{"compound": "dysprosium manganese boride (DyMnB₄)", "space_group": "Pbam", "method": "DFT-r2SCAN", "elastic constant C44 [GPa]": 188, "elastic constant C55 [GPa]": 188, "elastic constant C66 [GPa]": 230}
{"compound": "intermetallic TbGa", "space_group": "Cmcm", "method": "DFT-r2SCAN", "elastic constant C11 [GPa]": 113, "elastic constant C12 [GPa]": 44.8, "elastic constant C13 [GPa]": 53.2, "elastic constant C22 [GPa]": 137, "elastic constant C23 [GPa]": 37.2, "elastic constant C33 [GPa]": 126}
{"compound": "intermetallic Zr₂TiPd", "space_group": "P4/mmm", "method": "DFT-r2SCAN", "elastic constant C11 [GPa]": 149, "elastic constant C12 [GPa]": 89.6, "elastic constant C13 [GPa]": 105, "elastic constant C33 [GPa]": 156, "elastic constant C44 [GPa]": 46.1, "elastic constant C66 [GPa]": 51.9}
{"compound": "zinc tin fluoride (Zn₃SnF₈)", "space_group": "Cm", "method": "DFT-r2SCAN", "remark": "elastically unstable", "elastic constant C11 [GPa]": 66.0, "elastic constant C12 [GPa]": 26.5, "elastic constant C13 [GPa]": 22.9, "elastic constant C22 [GPa]": 78.6, "elastic constant C23 [GPa]": 8.4, "elastic constant C33 [GPa]": 30.5}
{"compound": "KCN₄HO₅", "space_group": "Cc", "method": "DFT-r2SCAN", "elastic constant C44 [GPa]": 18.6, "elastic constant C55 [GPa]": 9.1, "elastic constant C66 [GPa]": 10.9, "elastic constant C15 [GPa]": 8.6, "elastic constant C25 [GPa]": -3.3, "elastic constant C35 [GPa]": 1.6}
{"compound": "calcium silver scandium telluride (CaAgScTe₃)", "space_group": "P2₁/m", "method": "r2SCAN+rVV10", "elastic constant C44 [GPa]": 24.6, "elastic constant C55 [GPa]": 17.9, "elastic constant C66 [GPa]": 32.5, "elastic constant C15 [GPa]": -7.2, "elastic constant C25 [GPa]": -0.3, "elastic constant C35 [GPa]": 4.8}
{"compound": "magnesium cobalt vanadium oxide (Mg₂CoV₂O₈)", "space_group": "Cmce", "method": "r2SCAN+U", "elastic constant C44 [GPa]": 61.5, "elastic constant C55 [GPa]": 74.7, "elastic constant C66 [GPa]": 62.3}
{"compound": "C₁₂H₁₆F₆N₂O₄V₂", "space_group": "P-1", "method": "r2SCAN+rVV10", "elastic constant C44 [GPa]": 4.2, "elastic constant C55 [GPa]": 24.8, "elastic constant C66 [GPa]": 5.6, "elastic constant C14 [GPa]": -0.4, "elastic constant C15 [GPa]": -7.4, "elastic constant C16 [GPa]": 1.4}
{"compound": "nickel tin phosphide (Ni₁₀SnP₃)", "space_group": "P-3m1", "method": "DFT-r2SCAN", "elastic constant C11 [GPa]": 292, "elastic constant C12 [GPa]": 168, "elastic constant C13 [GPa]": 168, "elastic constant C33 [GPa]": 268, "elastic constant C44 [GPa]": 61.3, "elastic constant C14 [GPa]": 11.1}
{"compound": "Si₂Te₃S", "space_group": "Cm", "method": "r2SCAN+rVV10", "remark": "elastically unstable", "elastic constant C44 [GPa]": -0.7, "elastic constant C55 [GPa]": 1.5, "elastic constant C66 [GPa]": 6.4, "elastic constant C15 [GPa]": -2.1, "elastic constant C25 [GPa]": 2.0, "elastic constant C35 [GPa]": 1.1}
{"compound": "europium nickel germanide (EuNi₂Ge₂)", "space_group": "I4/mmm", "method": "DFT-r2SCAN", "elastic constant C11 [GPa]": 178, "elastic constant C12 [GPa]": 45.7, "elastic constant C13 [GPa]": 70.6, "elastic constant C33 [GPa]": 132, "elastic constant C44 [GPa]": 49.5, "elastic constant C66 [GPa]": 30.2}
{"compound": "intermetallic Hf₃Ti₂In₄", "space_group": "C2/m", "method": "DFT-r2SCAN", "elastic constant C46 [GPa]": -10.1}
{"compound": "manganese titanium telluride (Mn₂TiTe₆)", "space_group": "C2/m", "method": "r2SCAN+rVV10", "elastic constant C44 [GPa]": 14.7, "elastic constant C55 [GPa]": 14.9, "elastic constant C66 [GPa]": 13.2, "elastic constant C15 [GPa]": 7.0, "elastic constant C25 [GPa]": -1.2, "elastic constant C35 [GPa]": 8.8}
{"compound": "ZrFe6Sn6", "space_group": "P6/mmm", "method": "DFT-r2SCAN", "elastic constant C11 [GPa]": 219, "elastic constant C12 [GPa]": 71.5, "elastic constant C13 [GPa]": 52.3, "elastic constant C33 [GPa]": 239, "elastic constant C44 [GPa]": 51.3}
{"compound": "intermetallic Sc₃Au₂Zn₂", "space_group": "Cmmm", "method": "DFT-r2SCAN", "elastic constant C11 [GPa]": 170, "elastic constant C12 [GPa]": 83.7, "elastic constant C13 [GPa]": 87.7, "elastic constant C22 [GPa]": 137, "elastic constant C23 [GPa]": 66.7, "elastic constant C33 [GPa]": 125}
{"compound": "YSc3Rh", "space_group": "Pmmn", "method": "DFT-r2SCAN", "elastic constant C44 [GPa]": 24.7, "elastic constant C55 [GPa]": 11.5, "elastic constant C66 [GPa]": 29.2}
{"compound": "samarium chromium carbide (Sm₂Cr₂C₃)", "space_group": "C2/m", "method": "DFT-r2SCAN", "elastic constant C46 [GPa]": 18.3}
{"compound": "intermetallic Gd₅Pt₂In₄", "space_group": "Pbam", "method": "DFT-r2SCAN", "elastic constant C44 [GPa]": 41.4, "elastic constant C55 [GPa]": 50.0, "elastic constant C66 [GPa]": 35.6}
{"compound": "Ba2ZnGe2O7", "space_group": "P-421m", "method": "DFT-r2SCAN", "elastic constant C11 [GPa]": 131, "elastic constant C12 [GPa]": 66.6, "elastic constant C13 [GPa]": 57.8, "elastic constant C33 [GPa]": 127, "elastic constant C44 [GPa]": 35.2, "elastic constant C66 [GPa]": 41.7}
{"compound": "intermetallic Ba₂In₂Ga", "space_group": "C2/m", "method": "DFT-r2SCAN", "elastic constant C11 [GPa]": 54.1, "elastic constant C12 [GPa]": 15.8, "elastic constant C13 [GPa]": 18.9, "elastic constant C22 [GPa]": 57.6, "elastic constant C23 [GPa]": 17.2, "elastic constant C33 [GPa]": 55.5}
{"compound": "Y4Co4In", "space_group": "C2/m", "method": "DFT-r2SCAN", "elastic constant C11 [GPa]": 91.6, "elastic constant C12 [GPa]": 65.8, "elastic constant C13 [GPa]": 54.3, "elastic constant C22 [GPa]": 128, "elastic constant C23 [GPa]": 61.2, "elastic constant C33 [GPa]": 105}
{"compound": "lanthanum rhenium oxide (La₃Re₂O₁₀)", "space_group": "C2/m", "method": "DFT-r2SCAN", "elastic constant C46 [GPa]": -5.9}
{"compound": "LaMgMnSnO₆", "space_group": "Pc", "method": "r2SCAN+U", "elastic constant C44 [GPa]": 64.1, "elastic constant C55 [GPa]": 77.7, "elastic constant C66 [GPa]": 81.4, "elastic constant C15 [GPa]": -20.1, "elastic constant C25 [GPa]": -11.0, "elastic constant C35 [GPa]": -11.5}
{"compound": "AlRuF6", "space_group": "R-3", "method": "DFT-r2SCAN", "elastic constant C11 [GPa]": 94.9, "elastic constant C12 [GPa]": -8.7, "elastic constant C13 [GPa]": 42.6, "elastic constant C33 [GPa]": 124, "elastic constant C44 [GPa]": 76.4, "elastic constant C14 [GPa]": -36.7}